Computed values

Formula	Case	Method	Remark	Result
amorphous Ga-Zn-O with Ga:Zn = 1:5	O atom (bonded to 4 Zn; 3.42 Å from the defect) at an O vacancy holding one H (charge -1; as H on metal; the missing O was bonded to 1 Ga and 3 Zn; nearest metals Ga at 1.7 Å, Zn at 1.8 Å, Zn at 2.3 Å, Zn at 2.6 Å and Zn at 3.1 Å)	DFT-r2SCAN	not checked against measurements; a learned potential made the glass; it may ionize in a larger cell; metals trap two of the electrons, and in HSE06 such forms are almost never as stable as charge +1; without the cell's charged background, about 0.2 eV higher per unit of positive charge; with the core hole its sign may differ	ΔE$_B$(O 1s, initial state) with respect to the pristine-film O average -0.43 eV; initial-state O 1s core-level shift (CLS) from the same atom's binding energy in the pristine structure -0.46 eV
amorphous In-Ga-Zn-O (In:Ga:Zn = 2:1:3)	O atom (bonded to 2 In and 1 Zn; 3.53 Å from the defect) at an O vacancy holding two H (charge 0; as two H on metals; the missing O was bonded to 4 In; nearest metals In at 2.2 Å, In at 2.3 Å, In at 2.4 Å, In at 2.8 Å and Zn at 3.0 Å)	DFT-r2SCAN	not checked against measurements; a learned potential made the glass; with the core hole its sign may differ	ΔE$_B$(O 1s, initial state) with respect to the pristine-film O average -0.46 eV; initial-state O 1s core-level shift (CLS) from the same atom's binding energy in the pristine structure 0.06 eV
amorphous In-Ga oxide (In:Ga = 1:1)	O atom (bonded to 2 In and 1 Ga; 2.98 Å from the defect) at an O vacancy holding one H (charge +1; as H on metal; the missing O was bonded to 1 In and 2 Ga; nearest metals Ga at 1.9 Å, Ga at 1.9 Å, In at 2.4 Å, In at 3.4 Å and Ga at 3.5 Å)	DFT-r2SCAN	not checked against measurements; a learned potential made the glass; without the cell's charged background, about 0.2 eV higher per unit of positive charge; with the core hole its sign may differ	ΔE$_B$(O 1s, initial state) with respect to the pristine-film O average 0.36 eV; initial-state O 1s core-level shift (CLS) from the same atom's binding energy in the pristine structure 0.27 eV
amorphous Ga-Zn-O with Ga:Zn = 1:2	O atom (bonded to 3 Zn; 3.68 Å from the defect) at interstitial H (charge +1; as a hydroxyl; nearest metals Zn at 2.3 Å, Zn at 2.4 Å, Ga at 2.5 Å, Zn at 2.8 Å and Zn at 3.0 Å)	DFT-r2SCAN	not checked against measurements; a learned potential made the glass; without the cell's charged background, about 0.2 eV higher per unit of positive charge; with the core hole its sign may differ	ΔE$_B$(O 1s, initial state) with respect to the pristine-film O average -0.68 eV; initial-state O 1s core-level shift (CLS) from the same atom's binding energy in the pristine structure -0.09 eV
amorphous In-Ga-Zn-O (In:Ga:Zn = 4:1:1)	O atom (bonded to 3 In and 1 Ga; 2.84 Å from the defect) at interstitial H (charge -1; as H on metal; nearest metals Zn at 1.8 Å, In at 1.8 Å, Zn at 3.2 Å, Ga at 3.4 Å and Ga at 3.7 Å)	DFT-r2SCAN	not checked against measurements; a learned potential made the glass; usually not the lowest form at this charge; includes a lasting rearrangement of the glass; without the cell's charged background, about 0.2 eV higher per unit of positive charge; with the core hole its sign may differ	ΔE$_B$(O 1s, initial state) with respect to the pristine-film O average -0.32 eV; initial-state O 1s core-level shift (CLS) from the same atom's binding energy in the pristine structure 0.02 eV
amorphous In-Ga-Zn-O (In:Ga:Zn = 3:1:1)	O atom (bonded to 2 In and 2 Ga; 2.78 Å from the defect) at an O vacancy holding one H (charge +1; as H on metal; the missing O was bonded to 1 In and 2 Ga; nearest metals Ga at 1.9 Å, Ga at 2.2 Å, In at 2.8 Å, In at 3.4 Å and In at 3.5 Å)	DFT-r2SCAN	not checked against measurements; a learned potential made the glass; without the cell's charged background, about 0.2 eV higher per unit of positive charge; with the core hole its sign may differ	ΔE$_B$(O 1s, initial state) with respect to the pristine-film O average 0.55 eV; initial-state O 1s core-level shift (CLS) from the same atom's binding energy in the pristine structure 0.21 eV
amorphous In-Ga-Zn-O (In:Ga:Zn = 3:2:1)	O atom (bonded to 1 In and 2 Ga; 3.78 Å from the defect) at an O vacancy (charge 0; the missing O was bonded to 1 In, 1 Ga and 1 Zn; nearest metals Zn at 1.6 Å, Ga at 1.6 Å, In at 2.2 Å, Ga at 3.2 Å and Ga at 3.7 Å)	DFT-r2SCAN	not checked against measurements; a learned potential made the glass; with the core hole its sign may differ	ΔE$_B$(O 1s, initial state) with respect to the pristine-film O average 0.40 eV; initial-state O 1s core-level shift (CLS) from the same atom's binding energy in the pristine structure -0.11 eV
amorphous In-Ga-O with In:Ga = 1:5	O atom (bonded to 1 In and 2 Ga; 3.66 Å from the defect) at an O vacancy (charge +2; the missing O was bonded to 3 Ga; nearest metals Ga at 1.8 Å, Ga at 2.0 Å, Ga at 2.3 Å, Ga at 2.5 Å and Ga at 3.2 Å)	DFT-r2SCAN	not checked against measurements; a learned potential made the glass; includes a lasting rearrangement of the glass; without the cell's charged background, about 0.2 eV higher per unit of positive charge; with the core hole its sign may differ	ΔE$_B$(O 1s, initial state) with respect to the pristine-film O average -0.43 eV; initial-state O 1s core-level shift (CLS) from the same atom's binding energy in the pristine structure -0.20 eV
amorphous In-Zn oxide (In:Zn = 1:2)	O atom (bonded to 1 In and 3 Zn; 2.68 Å from the defect) at an O vacancy holding one H (charge -1; as H on metal; the missing O was bonded to 2 In and 2 Zn; nearest metals Zn at 1.9 Å, In at 1.9 Å, Zn at 2.4 Å, In at 2.6 Å and Zn at 3.0 Å)	DFT-r2SCAN	not checked against measurements; a learned potential made the glass; it may ionize in a larger cell; metals trap two of the electrons, and in HSE06 such forms are almost never as stable as charge +1; without the cell's charged background, about 0.2 eV higher per unit of positive charge; with the core hole its sign may differ	ΔE$_B$(O 1s, initial state) with respect to the pristine-film O average -0.06 eV; initial-state O 1s core-level shift (CLS) from the same atom's binding energy in the pristine structure -0.04 eV
amorphous In-Zn oxide (In:Zn = 1:5)	O atom (bonded to 1 In and 3 Zn; 2.74 Å from the defect) at an O vacancy with one H 2.3 Å away (charge -1; as H on metal; the missing O was bonded to 1 In and 4 Zn; the metals nearest to the vacant site are Zn at 1.5 Å, Zn at 1.7 Å, Zn at 2.0 Å, Zn at 2.4 Å and In at 2.4 Å)	DFT-r2SCAN	not checked against measurements; a learned potential made the glass; it may ionize in a larger cell; metals trap two of the electrons, and in HSE06 such forms are almost never as stable as charge +1; without the cell's charged background, about 0.2 eV higher per unit of positive charge; with the core hole its sign may differ	ΔE$_B$(O 1s, initial state) with respect to the pristine-film O average 0.08 eV; initial-state O 1s core-level shift (CLS) from the same atom's binding energy in the pristine structure -0.12 eV
amorphous Ga-Zn-O with Ga:Zn = 1:1	O atom (bonded to 2 Ga and 2 Zn; to 2 Ga and 1 Zn without the defect; 3.94 Å from the defect) at an O vacancy (charge +2; the missing O was bonded to 2 Ga and 1 Zn; nearest metals Zn at 2.0 Å, Ga at 2.2 Å, Ga at 2.9 Å, Zn at 3.3 Å and Ga at 3.5 Å)	DFT-r2SCAN	not checked against measurements; a learned potential made the glass; without the cell's charged background, about 0.2 eV higher per unit of positive charge; with the core hole its sign may differ	ΔE$_B$(O 1s, initial state) with respect to the pristine-film O average 0.10 eV; initial-state O 1s core-level shift (CLS) from the same atom's binding energy in the pristine structure 0.10 eV
amorphous In-Ga-Zn-O (In:Ga:Zn = 1:3:6)	O atom (neighbours Zn at 1.90 Å (which has 3 O), Zn at 1.97 Å (4 O), Zn at 2.02 Å (4 O), Zn at 2.05 Å (4 O); 2.74 Å from the defect) at an O vacancy (charge +2; the missing O was bonded to 1 Ga and 3 Zn; nearest metals Zn at 2.3 Å, Zn at 2.5 Å, Zn at 2.6 Å, Ga at 2.8 Å and Zn at 3.2 Å)	DFT-r2SCAN	not checked against measurements; a learned potential made the glass; includes a lasting rearrangement of the glass; without the cell's charged background, about 0.2 eV higher per unit of positive charge; with the core hole its sign may differ	ΔE$_B$(O 1s, initial state) with respect to the pristine-film O average 0.68 eV; initial-state O 1s core-level shift (CLS) from the same atom's binding energy in the pristine structure 0.52 eV
amorphous In-Ga-Zn oxide (In:Ga:Zn = 1:1:2)	O atom (bonded to 2 Ga and 1 Zn; 3.62 Å from the defect) at an O vacancy with one H 3.7 Å away (charge -1; as H on metal; the missing O was bonded to 2 Ga and 1 Zn; the metals nearest to the vacant site are Zn at 1.4 Å, In at 1.9 Å, Zn at 2.3 Å, Ga at 3.0 Å and Zn at 3.3 Å)	DFT-r2SCAN	not checked against measurements; a learned potential made the glass; metals trap two of the electrons, and in HSE06 such forms are almost never as stable as charge +1; without the cell's charged background, about 0.2 eV higher per unit of positive charge; with the core hole its sign may differ	ΔE$_B$(O 1s, initial state) with respect to the pristine-film O average 0.41 eV; initial-state O 1s core-level shift (CLS) from the same atom's binding energy in the pristine structure -0.12 eV
amorphous In-Ga-Zn oxide (In:Ga:Zn = 3:1:2)	O atom (bonded to 2 In and 1 Ga; to 3 In and 1 Ga without the defect; 1.62 Å from the defect) at interstitial H (charge +1; as a hydroxyl; nearest metals In at 2.5 Å, Ga at 2.5 Å, In at 2.6 Å, In at 2.7 Å and Zn at 2.8 Å)	DFT-r2SCAN	not checked against measurements; a learned potential made the glass; without the cell's charged background, about 0.2 eV higher per unit of positive charge; with the core hole its sign may differ	ΔE$_B$(O 1s, initial state) with respect to the pristine-film O average -0.34 eV; initial-state O 1s core-level shift (CLS) from the same atom's binding energy in the pristine structure -0.07 eV
amorphous In-Ga oxide (In:Ga = 2:1)	O atom (bonded to 2 In and 1 Ga; 1.77 Å from the defect) at interstitial H (charge -1; as a hydroxyl; nearest metals Ga at 2.3 Å, Ga at 2.4 Å, In at 2.6 Å, In at 2.8 Å and Ga at 3.0 Å)	DFT-r2SCAN	not checked against measurements; a learned potential made the glass; it may ionize in a larger cell; metals trap two of the electrons, and in HSE06 such forms are almost never as stable as charge +1; includes a lasting rearrangement of the glass; without the cell's charged background, about 0.2 eV higher per unit of positive charge; with the core hole its sign may differ	ΔE$_B$(O 1s, initial state) with respect to the pristine-film O average -0.30 eV; initial-state O 1s core-level shift (CLS) from the same atom's binding energy in the pristine structure 0.27 eV
amorphous Ga-Zn-O with Ga:Zn = 2:1	O atom (bonded to 2 Ga and 1 Zn; 3.52 Å from the defect) at an O vacancy (charge +2; the missing O was bonded to 2 Ga and 1 Zn; nearest metals Ga at 2.0 Å, Ga at 2.3 Å, Zn at 2.5 Å, Ga at 3.1 Å and Ga at 3.4 Å)	DFT-r2SCAN	not checked against measurements; a learned potential made the glass; includes a lasting rearrangement of the glass; without the cell's charged background, about 0.2 eV higher per unit of positive charge; with the core hole its sign may differ	ΔE$_B$(O 1s, initial state) with respect to the pristine-film O average 0.22 eV; initial-state O 1s core-level shift (CLS) from the same atom's binding energy in the pristine structure 0.10 eV
amorphous In-Ga-Zn-O (In:Ga:Zn = 1:1:4)	O atom (bonded to 1 Ga and 3 Zn; 2.72 Å from the defect) at an O vacancy with one H 3.8 Å away (charge -1; as H on metal; the missing O was bonded to 1 In, 1 Ga and 2 Zn; the metals nearest to the vacant site are Zn at 1.6 Å, In at 1.6 Å, Zn at 2.1 Å, Zn at 2.4 Å and Ga at 2.9 Å)	DFT-r2SCAN	not checked against measurements; a learned potential made the glass; it may ionize in a larger cell; metals trap two of the electrons, and in HSE06 such forms are almost never as stable as charge +1; without the cell's charged background, about 0.2 eV higher per unit of positive charge; with the core hole its sign may differ	ΔE$_B$(O 1s, initial state) with respect to the pristine-film O average 0.65 eV; initial-state O 1s core-level shift (CLS) from the same atom's binding energy in the pristine structure -0.03 eV
amorphous In-Ga-O with In:Ga = 1:2	O atom (neighbours Ga at 1.88 Å (which has 4 O), Ga at 1.96 Å (6 O), Ga at 2.12 Å (4 O), In at 2.24 Å (6 O); 2.52 Å from the defect) at an O vacancy holding two H (charge 0; as two H on metals; the missing O was bonded to 3 Ga; nearest metals Ga at 1.9 Å, Ga at 2.3 Å, Ga at 2.4 Å, Ga at 2.9 Å and Ga at 3.0 Å)	DFT-r2SCAN	not checked against measurements; a learned potential made the glass; with the core hole its sign may differ	ΔE$_B$(O 1s, initial state) with respect to the pristine-film O average 0.12 eV; initial-state O 1s core-level shift (CLS) from the same atom's binding energy in the pristine structure -0.61 eV
amorphous InGaZnO$_4$	O atom (bonded to 1 In and 3 Zn; 2.89 Å from the defect) at interstitial H (charge -1; as H on metal; nearest metals Zn at 1.6 Å, In at 1.9 Å, Zn at 2.5 Å, Ga at 3.5 Å and Ga at 3.5 Å)	DFT-r2SCAN	not checked against measurements; a learned potential made the glass; usually not the lowest form at this charge; without the cell's charged background, about 0.2 eV higher per unit of positive charge; with the core hole its sign may differ	ΔE$_B$(O 1s, initial state) with respect to the pristine-film O average -0.17 eV; initial-state O 1s core-level shift (CLS) from the same atom's binding energy in the pristine structure -0.10 eV
amorphous Ga-Zn oxide (Ga:Zn = 5:1)	O atom (bonded to 3 Ga; 2.57 Å from the defect) at an O vacancy holding one H (charge -1; as H on metal; the missing O was bonded to 2 Ga and 1 Zn; nearest metals Ga at 1.4 Å, Ga at 1.8 Å, Zn at 2.8 Å, Ga at 3.2 Å and Ga at 3.3 Å)	DFT-r2SCAN	not checked against measurements; a learned potential made the glass; metals trap two of the electrons; without the cell's charged background, about 0.2 eV higher per unit of positive charge; with the core hole its sign may differ	ΔE$_B$(O 1s, initial state) with respect to the pristine-film O average -0.21 eV; initial-state O 1s core-level shift (CLS) from the same atom's binding energy in the pristine structure -0.54 eV
amorphous In-Zn-O with In:Zn = 2:1	O atom (of a hydroxyl; neighbours Zn at 2.03 Å (which has 5 O), Zn at 2.05 Å (4 O), Zn at 2.18 Å (6 O); H at 0.971 Å; 0.97 Å from the defect) at interstitial H (charge -1; as a hydroxyl; nearest metals Zn at 2.4 Å, Zn at 2.5 Å, Zn at 2.5 Å, Zn at 2.6 Å and In at 3.0 Å)	DFT-r2SCAN	not checked against measurements; a learned potential made the glass; it may ionize in a larger cell; metals trap two of the electrons, and in HSE06 such forms are almost never as stable as charge +1; without the cell's charged background, about 0.2 eV higher per unit of positive charge; with the core hole its sign may differ	ΔE$_B$(O 1s, initial state) with respect to the pristine-film O average 0.13 eV; initial-state O 1s core-level shift (CLS) from the same atom's binding energy in the pristine structure 0.28 eV
amorphous In-Ga-Zn oxide (In:Ga:Zn = 2:1:2)	O atom (bonded to 3 In; 2.81 Å from the defect) at an O vacancy (charge 0; the missing O was bonded to 1 In, 1 Ga and 1 Zn; nearest metals Ga at 1.6 Å, In at 1.6 Å, Zn at 2.0 Å, In at 3.3 Å and Zn at 3.4 Å)	DFT-r2SCAN	not checked against measurements; a learned potential made the glass; with the core hole its sign may differ	ΔE$_B$(O 1s, initial state) with respect to the pristine-film O average -0.21 eV; initial-state O 1s core-level shift (CLS) from the same atom's binding energy in the pristine structure 0.12 eV
amorphous In-Ga-Zn-O (In:Ga:Zn = 5:1:3)	O atom (bonded to 1 Ga and 3 Zn; 2.50 Å from the defect) at interstitial H (charge -1; as a hydroxyl; nearest metals Zn at 2.6 Å, Zn at 2.6 Å, In at 2.6 Å, In at 2.6 Å and Ga at 2.7 Å)	DFT-r2SCAN	not checked against measurements; a learned potential made the glass; metals trap two of the electrons, and in HSE06 such forms are almost never as stable as charge +1; includes a lasting rearrangement of the glass; without the cell's charged background, about 0.2 eV higher per unit of positive charge; with the core hole its sign may differ	ΔE$_B$(O 1s, initial state) with respect to the pristine-film O average 0.54 eV; initial-state O 1s core-level shift (CLS) from the same atom's binding energy in the pristine structure -0.09 eV
amorphous In-Ga-Zn-O (In:Ga:Zn = 10:1:1)	O atom (neighbours Zn at 2.12 Å (which has 4 O), In at 2.15 Å (5 O), In at 2.15 Å (6 O), In at 2.18 Å (5 O)), defect-free, quenched sample 7	DFT-r2SCAN	not checked against measurements; a learned potential made the glass	ΔE$_B$(O 1s, initial state) with respect to the pristine-film O average 0.43 eV
amorphous In-Ga-Zn-O (In:Ga:Zn = 1:4:1)	O atom (bonded to 2 In, 1 Ga and 1 Zn; 2.83 Å from the defect) at interstitial H (charge +1; as a hydroxyl; nearest metals Zn at 2.5 Å, Ga at 2.6 Å, In at 2.6 Å, Ga at 2.8 Å and Ga at 2.8 Å)	DFT-r2SCAN	not checked against measurements; a learned potential made the glass; includes a lasting rearrangement of the glass; without the cell's charged background, about 0.2 eV higher per unit of positive charge; with the core hole its sign may differ	ΔE$_B$(O 1s, initial state) with respect to the pristine-film O average -0.40 eV; initial-state O 1s core-level shift (CLS) from the same atom's binding energy in the pristine structure -0.02 eV
amorphous In-Zn-O with In:Zn = 1:3	O atom (bonded to 1 In and 3 Zn; 2.49 Å from the defect) at an O vacancy holding one H (charge -1; as H on metal; the missing O was bonded to 2 In and 2 Zn; nearest metals Zn at 1.9 Å, In at 1.9 Å, Zn at 2.1 Å, In at 2.4 Å and Zn at 2.7 Å)	DFT-r2SCAN	not checked against measurements; a learned potential made the glass; it may ionize in a larger cell; metals trap two of the electrons, and in HSE06 such forms are almost never as stable as charge +1; without the cell's charged background, about 0.2 eV higher per unit of positive charge; with the core hole its sign may differ	ΔE$_B$(O 1s, initial state) with respect to the pristine-film O average 0.25 eV; initial-state O 1s core-level shift (CLS) from the same atom's binding energy in the pristine structure -0.11 eV
amorphous In-Ga-Zn-O (In:Ga:Zn = 1:3:2)	O atom (bonded to 3 Ga; 3.05 Å from the defect) at an O vacancy with one H 2.2 Å away (charge -1; as H on metal; the missing O was bonded to 3 Ga; the metals nearest to the vacant site are Ga at 1.6 Å, Ga at 1.6 Å, Ga at 2.5 Å, Ga at 3.2 Å and Ga at 3.3 Å)	DFT-r2SCAN	not checked against measurements; a learned potential made the glass; metals trap two of the electrons, and in HSE06 such forms are almost never as stable as charge +1; without the cell's charged background, about 0.2 eV higher per unit of positive charge; with the core hole its sign may differ	ΔE$_B$(O 1s, initial state) with respect to the pristine-film O average 0.39 eV; initial-state O 1s core-level shift (CLS) from the same atom's binding energy in the pristine structure -0.34 eV
amorphous In-Zn oxide (In:Zn = 5:1)	O atom (bonded to 3 In and 1 Zn; 3.21 Å from the defect) at interstitial H (charge +1; as a hydroxyl; nearest metals Zn at 2.5 Å, In at 2.6 Å, In at 2.6 Å, In at 3.0 Å and Zn at 3.2 Å)	DFT-r2SCAN	not checked against measurements; a learned potential made the glass; without the cell's charged background, about 0.2 eV higher per unit of positive charge; with the core hole its sign may differ	ΔE$_B$(O 1s, initial state) with respect to the pristine-film O average 0.10 eV; initial-state O 1s core-level shift (CLS) from the same atom's binding energy in the pristine structure 0.07 eV
amorphous In-Ga-Zn-O (In:Ga:Zn = 2:3:1)	O atom (bonded to 3 Ga; 3.36 Å from the defect) at an O vacancy holding one H (charge -1; as H on metal; the missing O was bonded to 2 In and 2 Ga; nearest metals In at 1.6 Å, In at 2.1 Å, Ga at 2.2 Å, Ga at 2.3 Å and Zn at 3.4 Å)	DFT-r2SCAN	not checked against measurements; a learned potential made the glass; metals trap two of the electrons, and in HSE06 such forms are almost never as stable as charge +1; without the cell's charged background, about 0.2 eV higher per unit of positive charge; with the core hole its sign may differ	ΔE$_B$(O 1s, initial state) with respect to the pristine-film O average -0.38 eV; initial-state O 1s core-level shift (CLS) from the same atom's binding energy in the pristine structure 0.00 eV
amorphous In-Zn-O with In:Zn = 1:1	O atom (bonded to 3 In and 1 Zn; 2.55 Å from the defect) at an O vacancy (charge 0; the missing O was bonded to 1 In and 2 Zn; nearest metals Zn at 1.7 Å, In at 1.8 Å, Zn at 2.3 Å, Zn at 3.4 Å and Zn at 3.5 Å)	DFT-r2SCAN	not checked against measurements; a learned potential made the glass; the structure isn't a minimum in HSE06; with the core hole its sign may differ	ΔE$_B$(O 1s, initial state) with respect to the pristine-film O average 0.02 eV; initial-state O 1s core-level shift (CLS) from the same atom's binding energy in the pristine structure 0.38 eV
amorphous In-Ga-Zn-O (In:Ga:Zn = 1:2:1)	O atom (bonded to 3 Ga; to 2 Ga and 1 Zn without the defect; 1.64 Å from the defect) at an O vacancy with one H 3.9 Å away (charge -1; as H on metal; the missing O was bonded to 2 Ga and 1 Zn; the metals nearest to the vacant site are Ga at 1.3 Å, Ga at 2.1 Å, In at 2.1 Å, Ga at 3.3 Å and Ga at 3.4 Å)	DFT-r2SCAN	not checked against measurements; a learned potential made the glass; metals trap two of the electrons, and in HSE06 such forms are almost never as stable as charge +1; without the cell's charged background, about 0.2 eV higher per unit of positive charge; with the core hole its sign may differ	ΔE$_B$(O 1s, initial state) with respect to the pristine-film O average -0.20 eV; initial-state O 1s core-level shift (CLS) from the same atom's binding energy in the pristine structure -0.40 eV
amorphous In-Ga-Zn-O (In:Ga:Zn = 5:1:6)	O atom (bonded to 2 In and 2 Zn; 3.56 Å from the defect) at interstitial H (charge +1; as a hydroxyl; nearest metals Ga at 2.4 Å, In at 2.6 Å, Zn at 2.9 Å, In at 3.1 Å and In at 3.2 Å)	DFT-r2SCAN	not checked against measurements; a learned potential made the glass; without the cell's charged background, about 0.2 eV higher per unit of positive charge; with the core hole its sign may differ	ΔE$_B$(O 1s, initial state) with respect to the pristine-film O average 0.21 eV; initial-state O 1s core-level shift (CLS) from the same atom's binding energy in the pristine structure -0.03 eV